DFT results

1. Si$_7$Se$_{12}$S$_2$ (Ibam): DFT-HSE06 net spin moment 0.00 μB/atom
2. BeZr6I12 (R-3): DFT-HSE06 ω of the strongest Raman mode in HSE06 123 cm⁻¹, HSE06-calculated scattering efficiency S of the strongest Raman band above 50 cm⁻¹ 2419.9 10⁻⁹ per cm and steradian, total Raman dS/dΩ (HSE06, non-LO modes with ω > 50 cm⁻¹) 8562.7 10⁻⁹ per cm and steradian, strongest-peak-to-total Raman area ratio A$_{peak}$/A$_{total}$ (HSE06) 28 %, highest Γ-point phonon frequency without LO–TO splitting (HSE06) 649 cm⁻¹
3. PtHfTiO6 (P312): r2SCAN+U bulk modulus K 232 GPa
4. ScV$_5$C$_6$ (C2/m): DFT-r2SCAN formation enthalpy -0.53 eV per atom
5. MgAlTi6N8 (Fm-3m): DFT-r2SCAN net spin moment 0.00 μB/atom
6. MnB4 (Pnnm): DFT-r2SCAN spectral bandwidth of optical hyperbolicity 0.02 eV, C* 1, CIELAB L* 72, CIE a* 1, colour coordinate b* 0.0, minimum plasma energy over polarizations 1.48 eV
7. AuIr3O8 (Cmmm): DFT-r2SCAN cell volume per atom 11.0 Å³/atom
8. Ag3NSeO3 (R3c): strained cells' stresses (r2SCAN) P-wave modulus (AMSET input) 69 GPa
9. Zn$_5$BeSe$_4$Br$_4$ (Cmm2): a calculation of effective masses (r2SCAN on HSE06's structure, without spin-orbit coupling) (remark: or more) hole effective mass in the heaviest direction 50 m0
10. Hg$_3$BeS$_4$ (114) (I$\bar{4}$2m): DFT-r2SCAN specific surface energy 0.36 J m⁻²
11. Cd$_3$Te$_2$S (P3m1): perturbation theory (r2SCAN) ε$_∞$ (AMSET input) 7.1
12. spinel MnIn$_2$O$_4$, temperature: 300, grain: 50: r2SCAN+U (remark: without scattering by spins) largest principal value of the r2SCAN+U BTE lattice thermal conductivity tensor at room temperature 20.01 W/(m·K), average lattice thermal conductivity of the isotopically pure crystal at room temperature (BTE, r2SCAN+U) 20.03 W/(m·K), lattice thermal conductivity along the a axis at room temperature from the Boltzmann transport equation with r2SCAN+U 20.01 W/(m·K), lattice thermal conductivity along the b axis at room temperature (BTE, r2SCAN+U) 20.01 W/(m·K), κ$_{ph}$ ∥ c (300 K, BTE, r2SCAN with Hubbard U) 20.01 W/(m·K)
13. Rb$_4$Pt$_3$S$_5$ (P6$_3$/mcm): DFT-r2SCAN volumetric mass density 5.55 g/cc, cohesive energy 3.87 eV per atom
14. orthorhombic copper(II) tantalate, temperature: 300: r2SCAN+U (remark: without scattering by spins) average lattice thermal conductivity of the isotopically pure crystal at room temperature (BTE, r2SCAN+U) 9.58 W/(m·K)
15. ZnBeSe$_2$ (R3m): G0W0 with spin-orbit coupling calculated bandgap energy 3.77 eV
16. KSbSe2 (Cc), (010) surface: r2SCAN+rVV10 specific surface energy 0.20 J m⁻²
17. Na$_6$Cu$_3$Ti$_2$SnO$_{12}$ (C2/m): r2SCAN, with HSE06's ε∞ low-frequency dielectric constant 19.5
18. Y$_3$SbTe$_2$ (Immm): r2SCAN+rVV10 bulk modulus K 66 GPa
19. Zr6Os2Ir (I4/mmm): r2SCAN, with independent particles film extinction coefficient at 365 nm 3.19, film n at 365 nm 2.95
20. Ba$_2$Ca$_2$Zn$_3$As$_3$F$_5$ (R$\bar{3}$m): DFT-r2SCAN formation enthalpy -2.47 eV per atom
21. ZnGaGeN$_3$ (011) (C222$_1$): DFT-r2SCAN IP 5.92 eV
22. 2H-WSe2 (P63/mmc), start: r²SCAN, carriers: electrons: G0W0 from r2SCAN m$_e$* (G0W0, lightest direction) 0.52 m0, G0W0 electron effective mass along the heaviest direction 0.53 m0, assured conduction-band density of states effective mass in the G0W0 approximation 1.68 m0, G0W0 Fermi surface complexity factor for electrons 5.7, assured electron complexity factor (G0W0) 5.7
23. SiTe$_2$O$_8$ (P$\bar{1}$): DFT-HSE06 cell volume per atom 12.5 Å³/atom
24. Mg$_2$SnAs$_2$ (P$\bar{3}$m1): r2SCAN+rVV10 G-modulus 36 GPa, E-modulus 89 GPa